Computed values

## CoAl [P213], +3% biaxial strain in the (111) plane
PBEsol results
unit-cell edge length a: 4.601 Å
density ρ: 5.870 g/cm3
average nearest-neighbor distance: 2.389 Å
shortest Al nearest-neighbour distance: 2.347 Å
maximum distance from Al to its first-shell neighbors: 2.913 Å
ε_⊥ (normal to the (111) plane): -2.373 %
observed: unstrained Co0.4989Al0.4989 (alloy, B2, Pm-3m): density = 6000 kg/m³ (polycrystal)